Q: What does HISS give for C on O's site with added H near the interface of amorphous SiO2 on amorphous InGaZnO4 (4.0 Å into the amorphous InGaZnO4 from interface 1) (remark: one site in one model; includes a wider rearrangement of the stack; an unsure charge correction; the passivant doesn't stay bonded at the defect; not checked against measurements)?
A: The energy change on passivation, atoms exchanged with H2 molecules, Fermi level at midgap of amorphous InGaZnO4 (negative if exothermic) is -2.12 eV.